amorphous ternary oxide containing indium and zinc in a mole ratio of 1 to 3, Zn atom (bonded to 4 O; 3.08 Å from the defect) at an O vacancy holding two H (charge 0; as two H on metals; the missing O was bonded to 2 In and 2 Zn; nearest metals Zn at 1.9 Å, Zn at 2.3 Å, In at 2.4 Å, In at 2.6 Å and Zn at 2.7 Å)
functional: r2SCAN
remark: such values missed their lab check; a learned potential made the glass; includes a lasting rearrangement of the glass
⁶⁷Zn NMR quadrupolar coupling parameter C_Q: -26.0 MHz
electric-field-gradient (EFG) asymmetry η: 0.73

amorphous InGaZnO4 (a-InGaZnO4), Zn atom (neighbours O at 2.00, 2.09, 2.09 and 2.17 Å; H at 1.71 Å; nearest metal In at 3.01 Å; 1.71 Å from the defect) at an O vacancy holding two H (charge 0; as two H on metals; the missing O was bonded to 2 Ga and 1 Zn; nearest metals Ga at 1.9 Å, Zn at 2.1 Å, Ga at 2.5 Å, Ga at 3.1 Å and Zn at 3.4 Å)
functional: LAK on r2SCAN geometries
remark: such values missed their lab check; a learned potential made the glass
⁶⁷Zn NMR quadrupolar coupling parameter C_Q: 15.2 MHz
electric-field-gradient (EFG) asymmetry η: 0.75